DFT results

At the hybrid DFT (HSE06) level, O vacancy decorated with 2 H atoms near the amorphous HfO₂/amorphous InGa₃Zn₂O₈ interface (depth in a-InGa₃Zn₂O₈ = 1.4 Å, relative to interface 1) (remark: one site in one model; includes a wider rearrangement of the stack; the passivant doesn't stay bonded at the defect; not checked against measurements) shows a binding energy (positive if bound) relative to 2 free H atoms (charge 0 before and after) of 4.09 eV. According to HISS, O vacancy decorated with 2 H atoms near the amorphous Al₂O₃/amorphous InGaZn₄O₇ interface (depth in a-InGaZn₄O₇ = 1.0 Å, relative to interface 1) (remark: one site in one model; a lower structure may be missing; not checked against measurements) has a binding energy (positive if bound) relative to 2 free H atoms (charge +2 before and after) of 5.33 eV. At the DFT (r2SCAN) level, O vacancy decorated with 2 H atoms near the amorphous SiO₂/amorphous InGaZnO₄ interface (depth in a-SiO₂ = 1.6 Å, relative to interface 1) (remark: one site in one model; includes a wider rearrangement of the stack; not checked against measurements) shows a binding energy (positive if bound) relative to 2 free H atoms (charge 0 before and after) of 5.25 eV. At the DFT (r2SCAN) level, O vacancy decorated with 2 H atoms near the amorphous Al₂O₃/amorphous SiO₂ interface (depth in a-Al₂O₃ = 0.6 Å, relative to interface 1) (remark: one site in one model; a lower structure may be missing; includes a wider rearrangement of the stack; not checked against measurements) shows a binding energy (positive if bound) relative to 2 free H atoms (charge +2 before and after) of 5.82 eV. According to DFT (r2SCAN), an O vacancy with added 2 H near the interface of Si4O5N2 on Si(001) (depth in a-Si₄O₅N₂ = 0.3 Å, relative to interface 1) (remark: one site in one model; not checked against measurements) has a binding energy (positive if bound) relative to 2 free H atoms (charge 0 before and after) of 5.23 eV, a binding energy (positive if bound) relative to 2 free H atoms (Fermi level at the VBM of Si) of 5.23 eV, a binding energy (positive if bound) relative to 2 free H atoms (Fermi level at mid-gap of Si) of 5.23 eV and a binding energy (positive if bound) relative to 2 free H atoms (Fermi level at the CBM of Si) of 5.23 eV. According to HISS, a Se vacancy with added 2 H near the interface of amorphous HfO2 on monolayer WSe2 (1.6 Å into the monolayer WSe2 from interface 1) (remark: one site in one model; not checked against measurements) has a binding energy (positive if bound) relative to 2 free H atoms (charge 0 before and after) of 5.12 eV, a binding energy (positive if bound) relative to 2 free H atoms (charge -1 before and after) of 5.16 eV, a binding energy (positive if bound) relative to 2 free H atoms (charge -2 before and after) of 5.01 eV, a binding energy (positive if bound) relative to 2 free H atoms (Fermi level at the VBM of monolayer WSe2) of 6.24 eV, a binding energy (positive if bound) relative to 2 free H atoms (Fermi level at mid-gap of monolayer WSe2) of 5.12 eV and a binding energy (positive if bound) relative to 2 free H atoms (Fermi level at the CBM of monolayer WSe2) of 5.08 eV. At the hybrid DFT (HSE06) level, O vacancy decorated with 2 H atoms near the amorphous HfO₂/amorphous InGaZn₄O₇ interface (depth in a-InGaZn₄O₇ = 0.9 Å, relative to interface 2) (remark: one site in one model; a nearby site is lower; a lower state of another sort isn't counted; a lower structure may be missing; the passivant doesn't stay bonded at the defect; not checked against measurements) shows a binding energy (positive if bound) relative to 2 free H atoms (Fermi level at the VBM of amorphous InGaZn4O7) of 10.52 eV and a binding energy (positive if bound) relative to 2 free H atoms (Fermi level at mid-gap of amorphous InGaZn4O7) of 8.05 eV. According to DFT (r2SCAN), O vacancy decorated with 2 H atoms near the amorphous Al₂O₃/amorphous InGaZnO₄ interface (depth in a-InGaZnO₄ = 1.6 Å, relative to interface 2) (remark: one site in one model; the passivant doesn't stay bonded at the defect; not checked against measurements) has a binding energy (positive if bound) relative to 2 free H atoms (charge 0 before and after) of 4.03 eV. According to DFT (r2SCAN), O vacancy decorated with 2 H atoms near the amorphous Al₂O₃/amorphous InGa₃Zn₂O₈ interface (depth in a-Al₂O₃ = 0.7 Å, relative to interface 1) (remark: one site in one model; a lower structure may be missing; the passivant doesn't stay bonded at the defect; includes a wider rearrangement of the stack; an unsure charge correction; not checked against measurements) has a binding energy (positive if bound) relative to 2 free H atoms (Fermi level at the VBM of amorphous InGa3Zn2O8) of 9.10 eV, a binding energy (positive if bound) relative to 2 free H atoms (Fermi level at mid-gap of amorphous InGa3Zn2O8) of 7.39 eV and a binding energy (positive if bound) relative to 2 free H atoms (Fermi level at the CBM of amorphous InGa3Zn2O8) of 5.68 eV. At the hybrid DFT (HSE06) level, a Si vacancy with added 2 H near the interface of SiO2 on Si(001) (model 3) (3.4 Å from interface 1 on the Si side) (remark: one site in one model; includes a wider rearrangement of the stack; not checked against measurements) shows a binding energy (positive if bound) relative to 2 free H atoms (charge -1 before and after) of 5.74 eV, a binding energy (positive if bound) relative to 2 free H atoms (charge -2 before and after) of 5.77 eV and a binding energy (positive if bound) relative to 2 free H atoms (Fermi level at the CBM of Si) of 5.74 eV. At the hybrid DFT (HSE06) level, an O vacancy with added 2 H near the interface of amorphous Al2O3 on β-Ga2O3(-201) (depth in a-Al₂O₃ = 1.1 Å, relative to interface 1) (remark: one site in one model; includes a wider rearrangement of the stack; not checked against measurements) shows a binding energy (positive if bound) relative to 2 free H atoms (Fermi level at the CBM of β-Ga2O3) of 3.97 eV. At the HISS level, a Si vacancy with added 2 H near the interface of Si3N4 on Si(001) (3.8 Å from interface 1 on the Si side) (remark: one site in one model; the defect moves or rebonds away from this site; includes a wider rearrangement of the stack; not checked against measurements) shows a binding energy (positive if bound) relative to 2 free H atoms (charge 0 before and after) of 5.78 eV, a binding energy (positive if bound) relative to 2 free H atoms (charge -2 before and after) of 5.31 eV, a binding energy (positive if bound) relative to 2 free H atoms (Fermi level at mid-gap of Si) of 5.78 eV and a binding energy (positive if bound) relative to 2 free H atoms (Fermi level at the CBM of Si) of 5.50 eV. According to hybrid DFT (HSE06), a Si vacancy with added 2 H near the interface of HfO2/SiO2 on Si0.75Ge0.25(001) strained to Si (3.1 Å into the Si₀.₇₅Ge₀.₂₅ from interface 1, its upper (001) face against SiO₂) (remark: one site in one model; the defect moves or rebonds away from this site; an unsure charge correction; not checked against measurements) has a binding energy (positive if bound) relative to 2 free H atoms (Fermi level at the VBM of Si0.75Ge0.25) of 4.22 eV, a binding energy (positive if bound) relative to 2 free H atoms (Fermi level at mid-gap of Si0.75Ge0.25) of 2.39 eV and a binding energy (positive if bound) relative to 2 free H atoms (Fermi level at the CBM of Si0.75Ge0.25) of 0.76 eV. According to HISS, an O vacancy with added 2 H near the interface of amorphous Al2O3 on bixbyite In2O3(001) (7.3 Å into the bixbyite In2O3 from interface 1) (remark: one site in one model; the passivant doesn't stay bonded at the defect; an unsure charge correction; not checked against measurements) has a binding energy (positive if bound) relative to 2 free H atoms (Fermi level at the VBM of bixbyite In2O3) of 10.74 eV and a binding energy (positive if bound) relative to 2 free H atoms (Fermi level at mid-gap of bixbyite In2O3) of 7.19 eV. According to HISS, an O vacancy with added 2 H near the interface of amorphous HfO2 on amorphous In2O3 (6.5 Å into the amorphous In2O3 from interface 1) (remark: one site in one model; a lower structure may be missing; the passivant doesn't stay bonded at the defect; a nearby site is lower; a lower state of another sort isn't counted; includes a wider rearrangement of the stack; an unsure charge correction; not checked against measurements) has a binding energy (positive if bound) relative to 2 free H atoms (Fermi level at the VBM of amorphous In2O3) of 13.16 eV, a binding energy (positive if bound) relative to 2 free H atoms (Fermi level at mid-gap of amorphous In2O3) of 10.20 eV and a binding energy (positive if bound) relative to 2 free H atoms (Fermi level at the CBM of amorphous In2O3) of 7.24 eV. At the HISS level, an O vacancy with added 2 H near the interface of HfO2 on Si(001) (0.3 Å into the amorphous HfO2 from interface 1, the upper (001) face of Si against HfO2) (remark: one site in one model; a lower structure may be missing; the passivant doesn't stay bonded at the defect; its depth differs with its charge; not checked against measurements) shows a binding energy (positive if bound) relative to 2 free H atoms (charge +2 before and after) of 6.66 eV. According to hybrid DFT (HSE06), O vacancy decorated with 2 H atoms near the amorphous Al₂O₃/amorphous In₃GaZn₂O₈ interface (depth in a-Al₂O₃ = 0.4 Å, relative to interface 1) (remark: one site in one model; a lower structure may be missing; not checked against measurements) has a binding energy (positive if bound) relative to 2 free H atoms (charge +2 before and after) of 4.19 eV. At the DFT (r2SCAN) level, an O vacancy with added 2 H near the interface of nitrided SiO2 on the polar faces of 4H-SiC (0.9 Å into the amorphous SiO2 from interface 1, the Si face, (0001), of 4H-SiC against nitrided SiO2) (remark: one site in one model; not checked against measurements) shows a binding energy (positive if bound) relative to 2 free H atoms (charge +2 before and after) of 6.64 eV, a binding energy (positive if bound) relative to 2 free H atoms (charge +1 before and after) of 5.55 eV, a binding energy (positive if bound) relative to 2 free H atoms (charge 0 before and after) of 5.93 eV, a binding energy (positive if bound) relative to 2 free H atoms (Fermi level at the VBM of 4H-SiC) of 6.39 eV, a binding energy (positive if bound) relative to 2 free H atoms (Fermi level at mid-gap of 4H-SiC) of 5.93 eV and a binding energy (positive if bound) relative to 2 free H atoms (Fermi level at the CBM of 4H-SiC) of 5.93 eV. According to DFT (r2SCAN), O vacancy decorated with 2 H atoms near the amorphous HfO₂/amorphous SiO₂ interface (depth in a-HfO₂ = 0.3 Å, relative to interface 1) (remark: one site in one model; not checked against measurements) has a binding energy (positive if bound) relative to 2 free H atoms (charge +1 before and after) of 4.19 eV, a binding energy (positive if bound) relative to 2 free H atoms (charge 0 before and after) of 5.32 eV and a binding energy (positive if bound) relative to 2 free H atoms (Fermi level at the CBM of amorphous HfO2) of 6.82 eV. According to hybrid DFT (HSE06), O vacancy decorated with 2 H atoms near the amorphous HfO₂/amorphous InGaZnO₄ interface (depth in a-InGaZnO₄ = 0.8 Å, relative to interface 1) (remark: one site in one model; a nearby site is lower; a lower state of another sort isn't counted; includes a wider rearrangement of the stack; a lower structure may be missing; the passivant doesn't stay bonded at the defect; not checked against measurements) has a binding energy (positive if bound) relative to 2 free H atoms (Fermi level at the VBM of amorphous InGaZnO4) of 10.83 eV, a binding energy (positive if bound) relative to 2 free H atoms (Fermi level at mid-gap of amorphous InGaZnO4) of 8.21 eV and a binding energy (positive if bound) relative to 2 free H atoms (Fermi level at the CBM of amorphous InGaZnO4) of 5.59 eV. At the HISS level, O vacancy decorated with 2 H atoms near the amorphous HfO₂/amorphous In₃GaZn₂O₈ interface (depth in a-In₃GaZn₂O₈ = 2.9 Å, relative to interface 1) (remark: one site in one model; includes a wider rearrangement of the stack; a lower structure may be missing; the passivant doesn't stay bonded at the defect; not checked against measurements) shows a binding energy (positive if bound) relative to 2 free H atoms (Fermi level at the VBM of amorphous In3GaZn2O8) of 10.13 eV and a binding energy (positive if bound) relative to 2 free H atoms (Fermi level at mid-gap of amorphous In3GaZn2O8) of 6.95 eV.